First-principles data

| Crystal | Symmetry | System | Functional | Remark | Substitution energy [eV] |
|---|---|---|---|---|---|
| TiCr | P63/mmc | Fe-on-Cr substitution (Fe_Cr), 1 out of 18 | r2SCAN+rVV10 | - | -0.70 |
| SrNiSiN | P4/nmm | O-on-N substitution (O_N), 1 out of 8 | hybrid DFT (HSE06) | - | -3.34 |
| Sr3WO6 (tristrontium tungstate) | R-3 | Ta-on-W substitution (Ta_W) (site 1 of 2), 1 out of 4 | DFT (r2SCAN) | doubtful | -0.05 |
| In2SnGeTe4 | P2/m | Si-on-Ge substitution (Si_Ge), 1 out of 4 | DFT (LDA) | - | 0.59 |